Crystal & System & Method & Remark & Result \\
\hline
4H-CSi & sulfur dopant on a silicon site, 4H polytype, charge -1, spin 1/2, on the quasi-cubic site of Si, about Cs symmetry, nucleus: C with 4 Si at 1.88 to 1.90 Å, 5.39 Å from the atom with the most spin, mean of 2 alike & PBEsol on HSE06 geometries & - & isotropic HFCC for ¹³C 10.7 MHz; anisotropic ¹³C HFC A_aniso (A∥ = A_iso + 2A_aniso) 0.68 MHz; net spin within the atom's Voronoi cell 0.008 electrons \\
cubic diamond (C) & pair made of substitutional arsenic and a carbon interstitial, charge 0, spin 1/2, about Cs symmetry, nucleus: C with 4 C at 1.38 to 1.55 Å, 1.38 Å from the atom with the most spin & HSE06 hybrid DFT & its atoms moved far from the named sites & isotropic HFCC for ¹³C -24.4 MHz; anisotropic ¹³C HFC A_aniso (A∥ = A_iso + 2A_aniso) -1.79 MHz; net spin within the atom's Voronoi cell 0.002 electrons; s contribution to the site's PAW-sphere spin magnetisation -0.004 electrons; l = 1 component of the spin population in the atom's PAW sphere -0.015 electrons \\